compound  space group  case  theory  remark  specific surface energy [J m⁻²]
(100)-oriented In3Al2Sb5 surface  I-4m2, tetragonal  film 9.0 angstroms in thickness  HSE  -  0.48
Ba2Cu2BiS5  C2/m  (010) surface, 8.1 Å film  GGA-PBEsol  -  0.53
GeSi3C3Sn  Amm2  (010) surface, 10.3 Å film  r²SCAN+SOC  -  1.56
(110)-oriented MgPd2Zn surface  P4/mmm, tetragonal  film 8.3 angstroms in thickness  vdW-DF3-opt1  doubtful: it includes the strain energy of another functional's geometry  1.45